Formula	Space group	System	Method	Remark	Defect formation energy [eV]
Ga7NP2As4	P1	neutral Ga monovacancy (V_Ga) (site 3 of 7), vs. pure elements, 28 atoms/cell	PBEsol+D3(BJ)	doubtful: it includes the strain energy of another functional's geometry	3.64